{"compound": "free pair of neutral helium and lead atoms", "system": "lowest-lying state found, central collision (b = 0), energy in the centre-of-mass frame", "method": "scalar-relativistic PBE0", "remark": "not checked against measurements; lacks spin-orbit coupling, which matters here", "turning-point distance for a collision energy of 1 eV [Å]": 1.821, "turning-point distance for a collision energy of 3 eV [Å]": 1.547, "turning-point distance for a collision energy of 10 eV [Å]": 1.247, "turning-point distance for a collision energy of 30 eV [Å]": 0.983, "turning-point distance for a collision energy of 100 eV [Å]": 0.709}
{"compound": "free pair of neutral chromium and lutetium atoms", "system": "lowest-lying state found, central collision (b = 0), energy in the centre-of-mass frame", "method": "scalar-relativistic MP2", "remark": "not checked against measurements; less sure, as one determinant describes the pair poorly", "turning-point distance for a collision energy of 1 eV [Å]": 1.911}
{"compound": "free pair of neutral arsenic and strontium atoms", "system": "lowest-lying state found, central collision (b = 0), energy in the centre-of-mass frame", "method": "scalar-relativistic CCSD(T)", "remark": "not checked against measurements", "turning-point distance for a collision energy of 1000 eV [Å]": 0.617, "turning-point distance for a collision energy of 3000 eV [Å]": 0.4339}
{"compound": "free pair of neutral iodine and bismuth atoms", "system": "lowest-lying state found, central collision (b = 0), energy in the centre-of-mass frame", "method": "scalar-relativistic ωB97M-V", "remark": "not checked against measurements; lacks spin-orbit coupling, which matters here", "turning-point distance for a collision energy of 1 eV [Å]": 2.203, "turning-point distance for a collision energy of 3 eV [Å]": 2.102, "turning-point distance for a collision energy of 10 eV [Å]": 1.903, "turning-point distance for a collision energy of 30 eV [Å]": 1.648, "turning-point distance for a collision energy of 100 eV [Å]": 1.333}
{"compound": "free pair of neutral aluminum and bromine atoms", "system": "lowest-lying state found, central collision (b = 0), energy in the centre-of-mass frame", "method": "scalar-relativistic Hartree-Fock", "remark": "not checked against measurements", "turning-point distance for a collision energy of 1000 eV [Å]": 0.4899, "turning-point distance for a collision energy of 3000 eV [Å]": 0.3208}
{"compound": "free pair of neutral calcium and zirconium atoms", "system": "lowest-lying state found, central collision (b = 0), energy in the centre-of-mass frame", "method": "scalar-relativistic MP2", "remark": "not checked against measurements; less sure, as one determinant describes the pair poorly", "turning-point distance for a collision energy of 1 eV [Å]": 2.338}
{"compound": "an isolated pair of neutral Mg and P atoms", "system": "lowest electronic state found, head-on collision, by centre-of-mass energy", "method": "scalar-relativistic MP2", "remark": "not checked against measurements", "turning-point distance for a collision energy of 3000 eV [Å]": 0.231}
{"compound": "an isolated pair of neutral Pt and Bi atoms", "system": "lowest electronic state found, head-on collision, by centre-of-mass energy", "method": "scalar-relativistic Hartree-Fock", "remark": "not checked against measurements; lacks spin-orbit coupling, which matters here", "turning-point distance for a collision energy of 1 eV [Å]": 2.217, "turning-point distance for a collision energy of 3 eV [Å]": 2.067, "turning-point distance for a collision energy of 10 eV [Å]": 1.839, "turning-point distance for a collision energy of 30 eV [Å]": 1.605, "turning-point distance for a collision energy of 100 eV [Å]": 1.327}
{"compound": "free pair of neutral calcium and silver atoms", "system": "lowest-lying state found, central collision (b = 0), energy in the centre-of-mass frame", "method": "scalar-relativistic PBE0", "remark": "not checked against measurements", "turning-point distance for a collision energy of 1000 eV [Å]": 0.592, "turning-point distance for a collision energy of 3000 eV [Å]": 0.4031}
{"compound": "an isolated pair of neutral Cr and Ba atoms", "system": "lowest electronic state found, head-on collision, by centre-of-mass energy", "method": "scalar-relativistic CCSD(T)", "remark": "not checked against measurements; less sure, as one determinant describes the pair poorly", "turning-point distance for a collision energy of 3 eV [Å]": 1.987, "turning-point distance for a collision energy of 10 eV [Å]": 1.675}
{"compound": "free pair of neutral oxygen and hafnium atoms", "system": "lowest-lying state found, central collision (b = 0), energy in the centre-of-mass frame", "method": "scalar-relativistic ωB97M-V", "remark": "not checked against measurements; lacks spin-orbit coupling, which matters here", "turning-point distance for a collision energy of 1 eV [Å]": 1.303, "turning-point distance for a collision energy of 3 eV [Å]": 1.273, "turning-point distance for a collision energy of 10 eV [Å]": 1.194, "turning-point distance for a collision energy of 30 eV [Å]": 1.059, "turning-point distance for a collision energy of 100 eV [Å]": 0.861}
{"compound": "free pair of neutral silicon and calcium atoms", "system": "lowest-lying state found, central collision (b = 0), energy in the centre-of-mass frame", "method": "scalar-relativistic PBE0", "remark": "not checked against measurements", "turning-point distance for a collision energy of 1 eV [Å]": 2.023, "turning-point distance for a collision energy of 3 eV [Å]": 1.816, "turning-point distance for a collision energy of 10 eV [Å]": 1.499, "turning-point distance for a collision energy of 30 eV [Å]": 1.227, "turning-point distance for a collision energy of 100 eV [Å]": 0.948, "turning-point distance for a collision energy of 300 eV [Å]": 0.665}
{"compound": "free pair of neutral argon and gold atoms", "system": "lowest-lying state found, central collision (b = 0), energy in the centre-of-mass frame", "method": "scalar-relativistic Hartree-Fock", "remark": "not checked against measurements", "turning-point distance for a collision energy of 1 eV [Å]": 2.405, "turning-point distance for a collision energy of 3 eV [Å]": 2.021, "turning-point distance for a collision energy of 10 eV [Å]": 1.682, "turning-point distance for a collision energy of 30 eV [Å]": 1.401, "turning-point distance for a collision energy of 100 eV [Å]": 1.102, "turning-point distance for a collision energy of 300 eV [Å]": 0.857}
{"compound": "free pair of neutral copper and niobium atoms", "system": "lowest-lying state found, central collision (b = 0), energy in the centre-of-mass frame", "method": "scalar-relativistic Hartree-Fock", "remark": "not checked against measurements", "turning-point distance for a collision energy of 3000 eV [Å]": 0.4258}
{"compound": "free pair of neutral rhodium and hafnium atoms", "system": "lowest-lying state found, central collision (b = 0), energy in the centre-of-mass frame", "method": "scalar-relativistic ωB97M-V", "remark": "not checked against measurements", "turning-point distance for a collision energy of 300 eV [Å]": 0.936, "turning-point distance for a collision energy of 1000 eV [Å]": 0.713, "turning-point distance for a collision energy of 3000 eV [Å]": 0.526}
{"compound": "free pair of neutral silicon and mercury atoms", "system": "lowest-lying state found, central collision (b = 0), energy in the centre-of-mass frame", "method": "scalar-relativistic PBE0", "remark": "not checked against measurements", "turning-point distance for a collision energy of 1 eV [Å]": 1.974, "turning-point distance for a collision energy of 3 eV [Å]": 1.824, "turning-point distance for a collision energy of 10 eV [Å]": 1.589, "turning-point distance for a collision energy of 30 eV [Å]": 1.339, "turning-point distance for a collision energy of 100 eV [Å]": 1.063, "turning-point distance for a collision energy of 300 eV [Å]": 0.827}
{"compound": "free pair of neutral copper and selenium atoms", "system": "lowest-lying state found, central collision (b = 0), energy in the centre-of-mass frame", "method": "scalar-relativistic MP2", "remark": "not checked against measurements", "turning-point distance for a collision energy of 1 eV [Å]": 1.648, "turning-point distance for a collision energy of 3 eV [Å]": 1.575, "turning-point distance for a collision energy of 10 eV [Å]": 1.428, "turning-point distance for a collision energy of 30 eV [Å]": 1.234, "turning-point distance for a collision energy of 100 eV [Å]": 0.996}
{"compound": "free pair of neutral bromine and zirconium atoms", "system": "lowest-lying state found, central collision (b = 0), energy in the centre-of-mass frame", "method": "scalar-relativistic MP2", "remark": "not checked against measurements; less sure, as one determinant describes the pair poorly", "turning-point distance for a collision energy of 1 eV [Å]": 1.858}
{"compound": "free pair of neutral hydrogen and selenium atoms", "system": "lowest-lying state found, central collision (b = 0), energy in the centre-of-mass frame", "method": "scalar-relativistic r2SCAN", "remark": "not checked against measurements", "turning-point distance for a collision energy of 1000 eV [Å]": 0.1685, "turning-point distance for a collision energy of 3000 eV [Å]": 0.0873}
{"compound": "free pair of neutral silicon and lanthanum atoms", "system": "lowest-lying state found, central collision (b = 0), energy in the centre-of-mass frame", "method": "scalar-relativistic Hartree-Fock", "remark": "not checked against measurements", "turning-point distance for a collision energy of 1 eV [Å]": 2.090, "turning-point distance for a collision energy of 3 eV [Å]": 1.944, "turning-point distance for a collision energy of 10 eV [Å]": 1.696, "turning-point distance for a collision energy of 30 eV [Å]": 1.434, "turning-point distance for a collision energy of 100 eV [Å]": 1.123, "turning-point distance for a collision energy of 300 eV [Å]": 0.817}
{"compound": "free pair of neutral germanium and selenium atoms", "system": "lowest-lying state found, central collision (b = 0), energy in the centre-of-mass frame", "method": "scalar-relativistic Hartree-Fock", "remark": "not checked against measurements", "turning-point distance for a collision energy of 1000 eV [Å]": 0.596, "turning-point distance for a collision energy of 3000 eV [Å]": 0.4146}
{"compound": "free pair of neutral cobalt and krypton atoms", "system": "lowest-lying state found, central collision (b = 0), energy in the centre-of-mass frame", "method": "scalar-relativistic ωB97M-V", "remark": "not checked against measurements", "turning-point distance for a collision energy of 1000 eV [Å]": 0.577, "turning-point distance for a collision energy of 3000 eV [Å]": 0.4001}
{"compound": "an isolated pair of neutral Cr and Pt atoms", "system": "lowest electronic state found, head-on collision, by centre-of-mass energy", "method": "scalar-relativistic CCSD(T)", "remark": "not checked against measurements; lacks spin-orbit coupling, which matters here; less sure, as one determinant describes the pair poorly", "turning-point distance for a collision energy of 1 eV [Å]": 1.729, "turning-point distance for a collision energy of 3 eV [Å]": 1.656}
{"compound": "free pair of neutral cadmium and bismuth atoms", "system": "lowest-lying state found, central collision (b = 0), energy in the centre-of-mass frame", "method": "scalar-relativistic PBE0", "remark": "not checked against measurements", "turning-point distance for a collision energy of 300 eV [Å]": 1.034, "turning-point distance for a collision energy of 1000 eV [Å]": 0.773, "turning-point distance for a collision energy of 3000 eV [Å]": 0.568}